Computed values

r2SCAN gives monoclinic Sn2PtSr (P21/m) an average interband dielectric loss factor ε″ over the 800–2500 nm band of 23.
r2SCAN gives tetragonal InPd12Zr3 (P4/mmm) an average interband dielectric loss factor ε″ over the 800–2500 nm band of 20.
r2SCAN predicts that tetragonal Ni9Mn2Sc (P4/mmm) has an average interband dielectric loss factor ε″ over the 800–2500 nm band of 37.
r2SCAN+rVV10 predicts that SmSbTe (P4/nmm) has an average interband dielectric loss factor ε″ over the 800–2500 nm band of 11.
r2SCAN gives hexagonal Ga3RuHf2 (P63/mmc) an average interband dielectric loss factor ε″ over the 800–2500 nm band of 29.
r2SCAN gives PuRuAsH2 (Cmcm) an average interband dielectric loss factor ε″ over the 800–2500 nm band of 27.
r2SCAN predicts that hexagonal BiZrHfP (P63mc) has an average interband dielectric loss factor ε″ over the 800–2500 nm band of 35.
r2SCAN predicts that hexagonal GaPtTh (P-62m) has an average interband dielectric loss factor ε″ over the 800–2500 nm band of 31.
r2SCAN gives orthorhombic NiZr (Pnma) an average interband dielectric loss factor ε″ over the 800–2500 nm band of 42.
r2SCAN predicts that tetragonal OsRuGd2P2O2 (P-4m2) has an average interband dielectric loss factor ε″ over the 800–2500 nm band of 3.3.
r2SCAN gives CaIr2Ge2 (I4/mmm) an average interband dielectric loss factor ε″ over the 800–2500 nm band of 14.
r2SCAN predicts that ScCuSi (P63mc) has an average interband dielectric loss factor ε″ over the 800–2500 nm band of 13.